hybrid DFT (HSE06) predicts that niobium on the gallium site (Nb(Ga)) in GaAs (spin state with total moment 1 μB for defect charge +1 and 2 μB for defect charge 0) (remark: such values missed their lab check) has a relaxation energy in charge state +1, from the equilibrium geometry of charge state 0 of 0.10 eV, an electron–phonon coupling strength (Huang–Rhys factor) in charge state +1, from the geometry of charge state 0 of 4.9, a ħΩ (charge +1, +1/0 configuration coordinate) of 20 meV, a relaxation energy in charge state 0, from the equilibrium geometry of charge state +1 of 0.11 eV, an electron–phonon coupling strength (Huang–Rhys factor) in charge state 0, from the geometry of charge state +1 of 4.9 and a ħΩ (charge 0, +1/0 configuration coordinate) of 21 meV.
DD-r2SCAN gives C on O's site next to interstitial K in α-quartz SiO2 [P3221] (net spin 2 μB at charge +1 and 1 μB at charge 0, in a metastable form at charge +1) (remark: such values missed their lab check) a relaxation energy in charge state +1, from the equilibrium geometry of charge state 0 of 2.65 eV and a relaxation energy in charge state 0, from the equilibrium geometry of charge state +1 of 1.37 eV.
HISS gives silicon on the hafnium site paired with an oxygen vacancy defect (Si(Hf)–Vac(O)) in ordered Hf0.5Zr0.5O2 [Pc, no. 7] (O site, 2 Hf + 1 Zr neighbours at a mean 2.11 Å, net moment 0 μB at charge +2 and 1 μB at charge +1) (remark: one charge is never the lowest (negative U); such values missed their lab check) a relaxation energy in charge state +2, from the equilibrium geometry of charge state +1 of 1.36 eV, an electron–phonon coupling strength (Huang–Rhys factor) in charge state +2, from the geometry of charge state +1 of 45, a ħΩ (charge +2, +2/+1 configuration coordinate) of 26 meV, a relaxation energy in charge state +1, from the equilibrium geometry of charge state +2 of 1.31 eV, an electron–phonon coupling strength (Huang–Rhys factor) in charge state +1, from the geometry of charge state +2 of 42 and a ħΩ (charge +1, +2/+1 configuration coordinate) of 27 meV.
hybrid DFT (HSE06) gives a substitutional zinc atom paired with a fluorine interstitial defect (Zn(Si)–F(i)) in Si (spin state with total moment 1 μB for defect charge 0 and 0 μB for defect charge -1) (remark: such values missed their lab check) a relaxation energy in charge state 0, from the equilibrium geometry of charge state -1 of 0.16 eV, an electron–phonon coupling strength (Huang–Rhys factor) in charge state 0, from the geometry of charge state -1 of 7.5, a ħΩ (charge 0, 0/-1 configuration coordinate) of 21 meV, a relaxation energy in charge state -1, from the equilibrium geometry of charge state 0 of 0.20 eV, an electron–phonon coupling strength (Huang–Rhys factor) in charge state -1, from the geometry of charge state 0 of 7.9 and a ħΩ (charge -1, 0/-1 configuration coordinate) of 25 meV.
hybrid DFT (HSE06) gives a substitutional indium atom paired with a substitutional indium atom (In(Ge)–In(Ge)) in Ge (spin state with total moment 1 μB for defect charge -1 and 0 μB for defect charge -2) (remark: the pair isn't bound at some charges; such values missed their lab check) a relaxation energy in charge state -1, from the equilibrium geometry of charge state -2 of 0.14 eV, an electron–phonon coupling strength (Huang–Rhys factor) in charge state -1, from the geometry of charge state -2 of 9.9, a ħΩ (charge -1, -1/-2 configuration coordinate) of 14 meV, a relaxation energy in charge state -2, from the equilibrium geometry of charge state -1 of 0.16 eV, an electron–phonon coupling strength (Huang–Rhys factor) in charge state -2, from the geometry of charge state -1 of 9.7 and a ħΩ (charge -2, -1/-2 configuration coordinate) of 16 meV.
HISS gives carbon on the silicon site paired with hafnium on the silicon site (C(Si)–Hf(Si)) in beta-Si3N4 [P6_3/m, no. 176] (spin state with total moment 0 μB for defect charge -2 and 1 μB for defect charge -3) (remark: it has rearranged away from the named sites; such values missed their lab check) a relaxation energy in charge state -2, from the equilibrium geometry of charge state -3 of 1.00 eV, an electron–phonon coupling strength (Huang–Rhys factor) in charge state -2, from the geometry of charge state -3 of 14, a ħΩ (charge -2, -2/-3 configuration coordinate) of 65 meV, a relaxation energy in charge state -3, from the equilibrium geometry of charge state -2 of 0.93 eV, an electron–phonon coupling strength (Huang–Rhys factor) in charge state -3, from the geometry of charge state -2 of 13 and a ħΩ (charge -3, -2/-3 configuration coordinate) of 64 meV.
DFT (r2SCAN) gives cadmium on the gallium site paired with zinc on the gallium site (Cd(Ga)–Zn(Ga)) in GaN (spin state with total moment 2 μB for defect charge 0 and 1 μB for defect charge -1) (remark: depends on the cell's size; such values missed their lab check) a relaxation energy in charge state 0, from the equilibrium geometry of charge state -1 of 0.17 eV, an electron–phonon coupling strength (Huang–Rhys factor) in charge state 0, from the geometry of charge state -1 of 2.3, a ħΩ (charge 0, 0/-1 configuration coordinate) of 32 meV, a relaxation energy in charge state -1, from the equilibrium geometry of charge state 0 of 0.17 eV, an electron–phonon coupling strength (Huang–Rhys factor) in charge state -1, from the geometry of charge state 0 of 2.4 and a ħΩ (charge -1, 0/-1 configuration coordinate) of 37 meV.
hybrid DFT (HSE06) predicts that Ga on Zr's site in monoclinic ZrO2 [P21/c] (net spin 3 μB at charge +2 and 2 μB at charge +1) (remark: the same atoms are lower as another defect; from an extrapolated curve; such values missed their lab check) has a relaxation energy in charge state +2, from the equilibrium geometry of charge state +1 of 0.97 eV and an electron–phonon coupling strength (Huang–Rhys factor) in charge state +2, from the geometry of charge state +1 of 24.
DD-r2SCAN predicts that tellurium on the oxygen site (Te(O)) in cubic In2O3 (total magnetization (μB): 1 for q = +3, 0 for q = +2, metastable minimum for q = +2) (remark: it has rearranged away from the named sites; one charge is never the lowest (negative U); such values missed their lab check) has a relaxation energy in charge state +3, from the equilibrium geometry of charge state +2 of 1.15 eV, an electron–phonon coupling strength (Huang–Rhys factor) in charge state +3, from the geometry of charge state +2 of 46, a ħΩ (charge +3, +3/+2 configuration coordinate) of 22 meV, a relaxation energy in charge state +2, from the equilibrium geometry of charge state +3 of 1.07 eV, an electron–phonon coupling strength (Huang–Rhys factor) in charge state +2, from the geometry of charge state +3 of 47 and a ħΩ (charge +2, +3/+2 configuration coordinate) of 19 meV.
DFT (r2SCAN) gives zinc on the copper site (Zn(Cu)) in cuprite (Cu2O) (spin state with total moment 0 μB for defect charge +1 and 1 μB for defect charge 0) (remark: such values missed their lab check) a relaxation energy in charge state +1, from the equilibrium geometry of charge state 0 of 0.15 eV and a relaxation energy in charge state 0, from the equilibrium geometry of charge state +1 of 0.13 eV.
HISS gives manganese on the aluminum site (Mn(Al)) in AlN (spin state with total moment 2 μB for defect charge +2 and 3 μB for defect charge +1) (remark: such values missed their lab check) a relaxation energy in charge state +2, from the equilibrium geometry of charge state +1 of 0.78 eV, an electron–phonon coupling strength (Huang–Rhys factor) in charge state +2, from the geometry of charge state +1 of 10, a ħΩ (charge +2, +2/+1 configuration coordinate) of 68 meV, a relaxation energy in charge state +1, from the equilibrium geometry of charge state +2 of 0.96 eV, an electron–phonon coupling strength (Huang–Rhys factor) in charge state +1, from the geometry of charge state +2 of 13 and a ħΩ (charge +1, +2/+1 configuration coordinate) of 68 meV.
hybrid DFT (HSE06) predicts that nitrogen on the carbon site paired with a carbon vacancy defect (N(C)–Vac(C)) in 4H-SiC (C_h–C_k site pair, M(q = +2) = 1 μ_B, M(q = +1) = 0 μ_B) (remark: the pair isn't bound at some charges; such values missed their lab check) has a relaxation energy in charge state +2, from the equilibrium geometry of charge state +1 of 0.73 eV, an electron–phonon coupling strength (Huang–Rhys factor) in charge state +2, from the geometry of charge state +1 of 22, a ħΩ (charge +2, +2/+1 configuration coordinate) of 30 meV, a relaxation energy in charge state +1, from the equilibrium geometry of charge state +2 of 0.77 eV, an electron–phonon coupling strength (Huang–Rhys factor) in charge state +1, from the geometry of charge state +2 of 19 and a ħΩ (charge +1, +2/+1 configuration coordinate) of 38 meV.